SnZr2HfO8 [P-42m] by r2SCAN+D3(BJ)-ATM (remark: doubtful: it includes the strain energy of another functional's geometry) => heat of formation -3.3 eV/atom
Zn2Ni6N [Fm-3m] by PET-OMat-S (machine-learned potential) => heat of formation -0.2 eV/atom
CaSc2SnO6 [R3] by SevenNet-0 (machine-learned potential) => heat of formation -2.9 eV/atom
Re3Si4 [I4/mmm] by DFT-PBEsol => heat of formation -0.4 eV/atom